Computed values

[PET-OMAD-S (machine-learned potential)] AsB2In2Sb3 [Pmm2]: energy of formation = 0.33 eV/atom
[SCAN] Ge2SiTi3W3 [P-62m] (remark: doubtful: it includes the strain energy of another functional's geometry): energy of formation = -0.41 eV/atom